{"compound": "reaction H2* → 2 H* on Si-terminated IrSi(011) (axes b < a < c) precovered with 15.3 Si per nm²", "system": "A = 1.57 nm²", "method": "harmonic transition-state theory on optB88-vdW//rev-vdW-DF2", "remark": "the same calculation in rev-vdW-DF2 missed its lab check on clean surfaces' barriers; a stray imaginary mode, so a lower structure may lie near; the layer is metastable", "log₁₀ of the forward rate constant kf (s⁻¹) at 200 °C": 3.7, "log₁₀ of the forward rate constant kf (s⁻¹) at 300 °C": 4.6, "log₁₀ of the forward rate constant kf (s⁻¹) at 400 °C": 5.3}
{"compound": "reaction RhO(Cp)* → RhO* + (Cp)* on Rh(100)", "method": "harmonic transition-state theory on r2SCAN+rVV10//rev-vdW-DF2", "remark": "the same calculation in rev-vdW-DF2 missed its lab check on barriers; a bond is so stretched that an adsorbate may be little more than its pieces", "log₁₀ of the forward rate constant kf (s⁻¹) at 200 °C": 6.1, "log₁₀ of the forward rate constant kf (s⁻¹) at 300 °C": 7.2, "log₁₀ of the forward rate constant kf (s⁻¹) at 400 °C": 8.0}
{"compound": "the reaction Sc(Me-amd)Cp2* + H* → Sc(Me-amd)(Cp)* + CpH* on Al/Sc-terminated Al3Sc(111) precovered with 6.9 H per nm²", "system": "2.03 nm² cell, Me-amd: N,N'-dimethylacetamidinate", "method": "harmonic transition-state theory on optB88-vdW//rev-vdW-DF2", "remark": "the same calculation in rev-vdW-DF2 missed its lab check on clean surfaces' barriers; the layer rearranges into a higher form than its reference, and a lower one may exist; the search may have missed a lower arrangement of the layer; the barrier may be too low, as DFT didn't follow the whole path; DFT didn't follow the whole path; the saddle is mainly another motion than the bond's breaking; may be too fast, as any rise to the separated fragments isn't counted", "common logarithm of the rate constant of the forward reaction in s⁻¹ per site, at 200 °C and unit coverages": -4.7, "common logarithm of the rate constant of the forward reaction in s⁻¹ per site, at 300 °C and unit coverages": -1.6, "common logarithm of the rate constant of the forward reaction in s⁻¹ per site, at 400 °C and unit coverages": 0.6}
{"compound": "the reaction CH3CH(CH3)OH* → CH3CH(CH2)OH* + H* on Mo(110) precovered with 4.5 N(CH3)2 per nm²", "system": "1.12 nm² cell", "method": "harmonic transition-state theory on rev-vdW-DF2", "remark": "this method missed its lab check on clean surfaces' barriers; the layer rearranges into a higher form than its reference, and a lower one may exist; may be too fast, as any rise to the separated fragments isn't counted", "log₁₀ of the forward rate constant kf (s⁻¹) at 200 °C": 1.4, "log₁₀ of the forward rate constant kf (s⁻¹) at 300 °C": 2.9, "log₁₀ of the forward rate constant kf (s⁻¹) at 400 °C": 4.1, "base-10 logarithm of the reaction probability per incident gas molecule at 300 °C, if not blocked by the layer": -10.3}
{"compound": "reaction NH* → H* + N* on Al/Co-terminated CoAl(110) precovered with 6.6 Al(CH3) per nm²", "system": "A = 0.91 nm²", "method": "harmonic transition-state theory on rev-vdW-DF2", "remark": "this method missed its lab check on clean surfaces' barriers; an adsorbed state may be short-lived; the barrier may be too high, as the path starts above the reactants' lowest state; the layer rearranges into a higher form than its reference, and a lower one may exist", "log₁₀ of the forward rate constant kf (s⁻¹) at 200 °C": -4.8, "log₁₀ of the forward rate constant kf (s⁻¹) at 300 °C": -1.6, "log₁₀ of the forward rate constant kf (s⁻¹) at 400 °C": 0.7}
{"compound": "surface reaction SiH4* → SiH3* + H* on silicon-terminated NiSi2(111) precovered with 1.7 PF3/nm²", "system": "A = 1.15 nm²", "method": "harmonic transition-state theory on optB88-vdW//rev-vdW-DF2", "remark": "the same calculation in rev-vdW-DF2 missed its lab check on clean surfaces' barriers", "log₁₀ of the forward rate constant kf (s⁻¹) at 200 °C": 3.6, "log₁₀ of the forward rate constant kf (s⁻¹) at 300 °C": 4.9, "log₁₀ of the forward rate constant kf (s⁻¹) at 400 °C": 5.9, "base-10 logarithm of the reaction probability per incident gas molecule at 300 °C, if not blocked by the layer": -6.1}
{"compound": "surface decomposition of CHCHCHC* to CCHCHC* + H* on the Al termination of Ni2Al3(10-11)", "method": "harmonic transition-state theory on rev-vdW-DF2", "remark": "this method missed its lab check on barriers", "log₁₀ of the forward rate constant kf (s⁻¹) at 200 °C": -2.7, "log₁₀ of the forward rate constant kf (s⁻¹) at 300 °C": 0.1, "log₁₀ of the forward rate constant kf (s⁻¹) at 400 °C": 2.1, "common logarithm of the rate constant of the back reaction in s⁻¹ per site, at 300 °C and unit coverages": 2.1}
{"compound": "reaction Ru(Me-amd)2(CO)2* → Ru(CH3NC(CH3)NCH2)(Me-amd)(CO)2* + H* on Ru(0001) precovered with 3.8 NH per nm²", "system": "1.59 nm² cell, Me-amd: N,N'-dimethylacetamidinate", "method": "harmonic transition-state theory on r2SCAN+rVV10//rev-vdW-DF2", "remark": "the same calculation in rev-vdW-DF2 missed its lab check on clean surfaces' barriers; may be too fast, as any rise to the separated fragments isn't counted", "log₁₀ of the forward rate constant kf (s⁻¹) at 200 °C": 8.4, "log₁₀ of the forward rate constant kf (s⁻¹) at 300 °C": 9.2, "log₁₀ of the forward rate constant kf (s⁻¹) at 400 °C": 9.8, "base-10 logarithm of the reaction probability per incident gas molecule at 300 °C, if not blocked by the layer": 0.0}
{"compound": "cleavage of AlH(CH3)* into Al(CH3)* and H* on the Al/Cu-terminated (101) surface of θ-phase CuAl2", "method": "harmonic transition-state theory on optB88-vdW//rev-vdW-DF2", "remark": "the same calculation in rev-vdW-DF2 missed its lab check on barriers", "log₁₀ of the forward rate constant kf (s⁻¹) at 200 °C": 9.5, "log₁₀ of the forward rate constant kf (s⁻¹) at 300 °C": 10.1, "log₁₀ of the forward rate constant kf (s⁻¹) at 400 °C": 10.6, "common logarithm of the rate constant of the back reaction in s⁻¹ per site, at 300 °C and unit coverages": 9.4}
{"compound": "the reaction CH3CC* → CH2CC* + H* on Si/Ti-terminated Ti5Si3(0001)", "method": "harmonic transition-state theory on optB88-vdW//rev-vdW-DF2", "remark": "the same calculation in rev-vdW-DF2 missed its lab check on barriers; the program warned about an electronic state", "log₁₀ of the forward rate constant kf (s⁻¹) at 200 °C": -1.7, "log₁₀ of the forward rate constant kf (s⁻¹) at 300 °C": 0.8, "log₁₀ of the forward rate constant kf (s⁻¹) at 400 °C": 2.5, "common logarithm of the rate constant of the back reaction in s⁻¹ per site, at 300 °C and unit coverages": -1.1}
{"compound": "the reaction HfNCl* → HfCl* + N* on Hf/N-terminated HfN(100)", "method": "harmonic transition-state theory on RPBE//rev-vdW-DF2", "log₁₀ of the forward rate constant kf (s⁻¹) at 200 °C": -19.6, "log₁₀ of the forward rate constant kf (s⁻¹) at 300 °C": -13.9, "log₁₀ of the forward rate constant kf (s⁻¹) at 400 °C": -10.0, "common logarithm of the rate constant of the back reaction in s⁻¹ per site, at 300 °C and unit coverages": 11.1}
{"compound": "the reaction RuCl2(CO)3* + H* → RuCl(CO)3* + HCl* on Al-terminated RuAl(100) precovered with 13.0 H per nm²", "system": "1.07 nm² cell", "method": "harmonic transition-state theory on r2SCAN+rVV10//rev-vdW-DF2", "remark": "the same calculation in rev-vdW-DF2 missed its lab check on clean surfaces' barriers; the layer rearranges into a higher form than its reference, and a lower one may exist; it may split as it lands; only an estimate, as no saddle converged; may be too fast, as any rise to the separated fragments isn't counted", "common logarithm of the rate constant of the forward reaction in s⁻¹ per site, at 200 °C and unit coverages": -13.7, "common logarithm of the rate constant of the forward reaction in s⁻¹ per site, at 300 °C and unit coverages": -8.9, "common logarithm of the rate constant of the forward reaction in s⁻¹ per site, at 400 °C and unit coverages": -5.6}